r²SCAN predicts that O vacancy in the vicinity of the a-Al₂O₃/a-HfO₂ interface (mixed Al/Hf coordination (1 Al, 2 Hf), 0.9 Å inside a-HfO₂ from interface 1) (remark: one site in one model; a metastable level in HSE06; a nearby site is lower; a lower state of another sort isn't counted; the same calculation in HSE06 missed its lab check) has a defect level (+1/0) above E_V of a-HfO₂ of 2.46 eV.